Simulation summary

With r2SCAN, calibrated, we obtain for monoclinic FeCo3B4 (space group No. 6) (element: Fe) a Mössbauer isomer shift (IS) of iron-57 of 0.24 mm/s.